Calculations on an O atom (bonded to 1 In and 2 Ga; to 1 In and 3 Ga without the defect; 2.96 Å from the defect) at interstitial H (charge +1; as a hydroxyl; nearest metals Ga at 2.5 Å, Ga at 2.6 Å, Ga at 2.7 Å, In at 2.8 Å and Zn at 2.8 Å) in amorphous InGaZnO4 quenched at 270 K/ps with r2SCAN meta-GGA (remark: such values missed their lab check; a learned potential made the glass) yield a quadrupole coupling C_Q of ¹⁷O of 3.88 MHz and a field-gradient asymmetry η of 0.40.